Within r²SCAN+U, with HSE06's ε∞, LiCrTe2O6 (space group P3, trigonal) is found to have a static dielectric constant κ of 9.0.
Within HSE, Cu2Ti3Nb2O12 (space group C2) is found to have a static dielectric constant κ of 21.4.
MoB2O6 (space group C2) was studied in HSE, where its static dielectric constant κ equals 3.8.
Within HSE, K2Hf3O8 (space group Cmcm, orthorhombic) is found to have a static dielectric constant κ of 9.6.
SnBrF (space group Pna2_1, orthorhombic) was studied in r²SCAN, where its static dielectric constant κ equals 22.8.
Ti2LuLaO5S2 (space group I4mm, tetragonal) was studied in r²SCAN, where its static dielectric constant κ equals 49.5.
Within r²SCANh, GaLa2N3 (space group C2/c, monoclinic) is found to have a static dielectric constant κ of 36.5.
Within r²SCAN+U, with HSE06's ε∞, TiMn2O6 (space group Pnnm, orthorhombic) is found to have a static dielectric constant κ of 33.8.
Within r²SCAN, Ag2TeO3 (space group P2_1/c, monoclinic) is found to have a static dielectric constant κ of 11.9.
Within r²SCAN, WTaLiO6 (space group R3, rhombohedral) is found to have a static dielectric constant κ of 42.4.
Within HSE, CaZn2Ti2Ta2O12 (space group R-3) is found to have a static dielectric constant κ of 21.5.
Within r²SCANh, Sr5As2O2 (space group Ima2, orthorhombic) is found to have a static dielectric constant κ of 15.7.